First-principles data

Within r2SCAN+SOC, ordered CdS₀.₂Se₀.₆Te₀.₂(112̄0) surface in R3m (4.3 Å film) (remark: doubtful: it includes the strain energy of another functional's geometry) is found to have a surface energy of 0.3 J/m².